Calculated properties

At the PET-OMat-S (machine-learned potential) level, orthorhombic TiRhP (Pnma) shows an energy of formation of -1.14 eV/atom.
According to BEEF-vdW, rhombohedral LiSc2BiO6 (R3) (under biaxial strain of -2.25% in the (0001) plane, other dimensions fixed) has a hole mass (harmonic mean over directions) of 1.918 m_e, an energy relative to the unstrained cell of 12.72 meV/atom and a mean in-plane stress, positive in tension of -7.231 GPa.